{"compound": "Cu1 Mo2 O8 Zn1", "space_group": "No. 2", "method": "PBEsol", "volume [Å³/atom]": 11}
{"compound": "Rh2Cu2Zn3", "space_group": "R-3m", "system": "(0001) surface, 12.0 Å film", "method": "PBEsol", "work function [eV]": 4.7}
{"compound": "Rh3AuZn4", "space_group": "Pmmm", "system": "Al substituting for Zn (next to 4 Au and 4 Rh), 1 in 16", "method": "r²SCAN+rVV10", "density of states within about 0.4 eV of the Fermi level [states/eV per atom]": 0.284}
{"compound": "Al2 Ca1 Rh2", "space_group": "No. 129", "method": "r²SCAN+rVV10", "density of states within about 0.2 eV of the Fermi level [states/eV per atom]": 0.346}
{"compound": "BaIrZnIn", "space_group": "R3m", "system": "Cu substituting for Zn, 1 in 8", "method": "PBEsol", "density of states within about 0.4 eV of the Fermi level [states/eV per atom]": 0.585}
{"compound": "ordered ZnS0.25Te0.75", "space_group": "No. 160", "system": "iodine substitutional on tellurium (site 2 of 3), 1 out of 12", "method": "HSE06", "theoretical widest gap near the Fermi level [eV]": 1.140, "theoretical gap between filled and empty levels [eV]": 0.000}
{"compound": "Ge4 Nb1 Ni3 Ti4", "space_group": "No. 6", "method": "HSE06", "density of states within about 0.4 eV of the Fermi level [states/eV per atom]": 0.486}
{"compound": "VSnS4", "space_group": "Pmn21", "system": "sheet, 1 layer", "method": "LDA", "net magnetic moment [μB/atom]": 0.1}
{"compound": "Hg2 S3 Zn1 (100)", "space_group": "No. 36", "system": "slab thickness = 6.0 Å", "method": "HSE06", "surface energy [J/m2]": 0.2}
{"compound": "Ca6NiSb2", "space_group": "P-62m", "system": "(10-10) surface, 7.1 Å film", "method": "HSE06", "remark": "doubtful: it includes the strain energy of another functional's geometry", "surface energy [J/m2]": 0.6}
{"compound": "YRhAl4Ge2", "space_group": "R-3m", "system": "(11-20) surface, 4.1 Å film", "method": "HSEsol", "remark": "doubtful: it includes the strain energy of another functional's geometry", "surface energy [J/m2]": 1.3}
{"compound": "Co4 Ni1 (110)", "space_group": "No. 87", "system": "slab thickness = 7.7 Å", "method": "PBEsol", "mean distance to the nearest neighbour [Å]": 2.360, "distance between the film's outermost nuclei [Å]": 6.727, "shortest distance between two atoms [Å]": 2.306}
{"compound": "Ag2 Ba1 S3 Se1 Sn1", "space_group": "No. 1", "system": "manganese substitutional on silver (site 2 of 2), 1 out of 8", "method": "r²SCAN", "substitution energy [eV]": -0.2}
{"compound": "HfRe3S4Te4", "space_group": "R3m", "system": "neutral Te-on-Re antisite, 24-atom cell, from the pure elements", "method": "r²SCAN", "formation energy [eV]": 3.7}
{"compound": "Bi1 Ti6 Zn1", "space_group": "No. 200", "system": "antimony substitutional on bismuth, 1 out of 4", "method": "SG4", "density of states within about 0.4 eV of the Fermi level [states/eV per atom]": 1.407}
{"compound": "alpha-V2O5 (100)", "system": "slab thickness = 7.1 Å", "method": "SG4", "remark": "doubtful: it includes the strain energy of another functional's geometry", "surface energy [J/m2]": 0.4}